When C₁₇H₁₄O₅S in P1̄ is calculated with r2SCAN+rVV10 shifted to the HSE06 gap, the refractive index at long wavelengths is 1.78, the electronic permittivity is 3.17, the refractive index at 589 nm is 1.84, the birefringence at long wavelengths is 0.385, the birefringence at 589 nm is 0.461 and the Abbe number is 16.
We ran r2SCAN shifted to the HSE06 gap on Th₃P₂N₂ in R3̄m and found that its refractive index at long wavelengths is 3.20, its electronic permittivity is 10.3, its refractive index at 589 nm is 3.84, its birefringence at long wavelengths is 0.009, its birefringence at 589 nm is 0.066 and its onset of direct absorption at 1 per μm is 1.81 eV.
When Bi₂Rh₂TaSc in Pmn2₁ is calculated with r2SCAN shifted to the HSE06 gap, the refractive index at long wavelengths is 4.20, the electronic permittivity is 17.7, the refractive index at 589 nm is 5.40, the birefringence at long wavelengths is 0.003, the birefringence at 589 nm is 0.086 and the onset of direct absorption at 1 per μm is 1.25 eV.
We ran r2SCAN+U shifted to the HSE06 gap on Mo₂Ca₃Si₄O₁₄ in C2/c and found that its refractive index at long wavelengths is 1.84, its electronic permittivity is 3.39, its refractive index at 589 nm is 1.88, its birefringence at long wavelengths is 0.068, its birefringence at 589 nm is 0.082 and its Abbe number is 33.
When MoTl₂O₂F₄ in Ama2 is calculated with r2SCAN shifted to the HSE06 gap, the refractive index at long wavelengths is 1.95, the electronic permittivity is 3.80, the refractive index at 589 nm is 2.01, the birefringence at long wavelengths is 0.213, the birefringence at 589 nm is 0.243 and the Abbe number is 24.
When Rb₂TeI₂Br₄ in I4/mmm is calculated with r2SCAN+rVV10 shifted to the HSE06 gap, the refractive index at long wavelengths is 2.31, the electronic permittivity is 5.35, the refractive index at 589 nm is 2.69, the birefringence at long wavelengths is 0.267, the birefringence at 589 nm is 0.581 and the onset of direct absorption at 1 per μm is 2.45 eV.
We ran r2SCAN+rVV10 shifted to the HSE06 gap on SrHPO3·H2O in P21/c and found that its refractive index at long wavelengths is 1.59, its electronic permittivity is 2.54, its refractive index at 589 nm is 1.61, its birefringence at long wavelengths is 0.023, its birefringence at 589 nm is 0.024 and its Abbe number is 73.
When RbLaMgCl6 in P-31c is calculated with r2SCAN+rVV10 shifted to the HSE06 gap, the refractive index at long wavelengths is 1.62, the electronic permittivity is 2.63, the refractive index at 589 nm is 1.64, the birefringence at long wavelengths is 0.027, the birefringence at 589 nm is 0.029 and the Abbe number is 47.
We ran r2SCAN shifted to the HSE06 gap + SOC on BaBi₆O₂₀As₄ in P1̄ and found that its refractive index at long wavelengths is 2.10, its electronic permittivity is 4.41, its refractive index at 589 nm is 2.17, its birefringence at long wavelengths is 0.054, its birefringence at 589 nm is 0.063 and its Abbe number is 22.
We ran r2SCAN shifted to the HSE06 gap on Sn₂ULi₃S₆ in C2/m and found that its refractive index at long wavelengths is 2.80, its electronic permittivity is 7.85, its refractive index at 589 nm is 3.18, its birefringence at long wavelengths is 0.339, its birefringence at 589 nm is 0.625 and its onset of direct absorption at 1 per μm is 1.68 eV.
We ran r2SCAN shifted to the HSE06 gap on VPaO₄F in C2/m and found that its refractive index at long wavelengths is 2.10, its electronic permittivity is 4.43, its refractive index at 589 nm is 2.30, its birefringence at long wavelengths is 0.041, its birefringence at 589 nm is 0.135 and its onset of direct absorption at 1 per μm is 2.54 eV.
We ran r2SCAN+rVV10 shifted to the HSE06 gap on SrK₆Br₈ in Fm3̄m and found that its refractive index at long wavelengths is 1.61, its electronic permittivity is 2.58, its refractive index at 589 nm is 1.63, its Abbe number is 38, its onset of direct absorption at 1 per μm is 5.79 eV and its theoretical onset above band gap is 0.01 eV.